First-principles data

formula & case & theory & remark & core-electron binding energy shift ΔCEBE of Ga 2p from the Ga mean in the defect-free film [eV] \\
\hline
a-InGaZnO₄ at a low density of 5.53 g/cm³ & Ga atom (with a share of the trapped electrons; neighbours O at 1.89, 1.91 and 1.94 Å; nearest metal Zn at 2.55 Å; 1.39 Å from the defect) at an O vacancy (charge 0; the missing O was bonded to 2 In, 1 Ga and 1 Zn; nearest metals Ga at 1.4 Å, Zn at 1.6 Å, In at 2.5 Å, In at 2.9 Å and Ga at 3.1 Å) & LAK ΔSCF on r2SCAN geometries & not checked against measurements; a learned potential made the glass & -0.30 \\